Calculated properties

bond scission in SiHCl$_2$* yielding SiCl$_2$* + H* on hexagonal MoSi$_2$(10$\bar{1}$1) terminated by Si atoms by rev-vdW-DF2 (remark: the saddle is mainly another motion than the bond's breaking) -> Si-H bond length in the transition state (breaking bond) 1.53 Å, magnitude of the TS imaginary frequency with the slab atoms held fixed 17 1/cm, Q$_{ads}$^TS (Bader, net) -0.33 e, ZPE(TS) − ZPE(reactant state) -0.01 eV
reaction SiH4* → SiH3* + H* on Ni/Si-terminated NiSi(111) precovered with 1.3 (Cp) per nm², 1.54 nm² cell by rev-vdW-DF2 (remark: the barrier may be too low, as DFT didn't follow the whole path) -> Si-H bond length in the transition state (breaking bond) 2.03 Å, magnitude of the TS imaginary frequency with the slab atoms held fixed 505 1/cm, Q$_{ads}$^TS (Bader, net) -0.05 e, ZPE(TS) − ZPE(reactant state) -0.06 eV